{"compound": "In₄Bi₃Te", "space_group": "P4mm, No. 99", "method": "r2SCAN+rVV10", "volume [Å³/atom]": 30.9}
{"compound": "ScMg₂BTe", "space_group": "P4/mmm, No. 123", "method": "r2SCAN+rVV10", "volume [Å³/atom]": 19.6}
{"compound": "Ti₆Pt₇Ge₃As₄", "space_group": "R3, No. 146", "method": "r²SCAN", "volume [Å³/atom]": 18.3}
{"compound": "CuHg₂Te₂I", "space_group": "Cmc2₁, No. 36", "method": "r2SCAN+rVV10", "volume [Å³/atom]": 32.4}
{"compound": "Y₂CrB₆", "space_group": "Pbam, No. 55", "method": "r²SCAN", "volume [Å³/atom]": 10.6}
{"compound": "Fe₃Ni₆H₈", "space_group": "C2/m, No. 12", "method": "r²SCAN", "volume [Å³/atom]": 8.8}
{"compound": "Hf₃NbO", "space_group": "Pm-3m, No. 221", "method": "r²SCAN", "volume [Å³/atom]": 17.5}
{"compound": "Ba₂BeAlO₃N", "space_group": "C2/m, No. 12", "method": "r2SCAN+rVV10", "volume [Å³/atom]": 14.3}